DFT results

* (11-20) SnZnBa surface (space group P6_3/mmc), 9.3 Å thick film: PBEsol E_surf 0.75 J/m^2
* CeRu2P2 (space group I4/mmm), (100) surface, 4.0 Å film: r²SCAN+SOC (remark: doubtful: it includes the strain energy of another functional's geometry) E_surf 1.55 J/m^2